| Formula | Space group | Case | Theory | Remark | Surface energy [J/m2] |
|---|---|---|---|---|---|
| cubic boron monophosphide | - | (110) surface plane, thickness t = 16.0 Å | r²SCAN+D3(BJ) | doubtful: it includes the strain energy of another functional's geometry | 2.4 |
| ZrPtSi2 | Pmn21 | (100) surface, 8.1 Å film | DFT-r2SCAN | - | 1.2 |